compound, symmetry, system, method, result
Sr4AsTe2Br, I4/mmm, -, DFT-HSE06, computed minimum vertical gap between the valence and conduction bands 1.99 eV; computed SOC-corrected band gap 1.87 eV
Cs2 F2 Gd1 H4 Na1, "Imm2, #44", -, r2SCAN+rVV10, ρ_calc 4.25 g/cm3; E_hull (compound itself excluded from the hull) 74 meV/atom; cohesive energy per atom 3.26 eV per atom
ordered Cs₀.₅K₀.₅Si, "I4₁/acd, #142", -, r2SCAN+rVV10, K0 19 GPa
Hf1 N3 Zr2, "P3̄m1, #164", -, DFT-r2SCAN, ρ_calc 9.36 g/cm3; E_hull (compound itself excluded from the hull) 40 meV/atom; cohesive energy per atom 7.28 eV per atom; N(EF) 0.32 per eV per atom
Hf4 N1(0001), "P3̄m1, #164", -, DFT-r2SCAN, work function 4.45 eV
Al7 Ni6 Ru2 Si2, "P3̄1m, #162", -, DFT-r2SCAN, magnetic moment per atom 0.00 Bohr magnetons per atom
Eu3F7, P63/m, -, DFT-HSE06, computed E_gap 0.00 eV
Sc6C4O, C2/m, (11-1) surface, DFT-r2SCAN, surface energy γ 1.49 J/m^2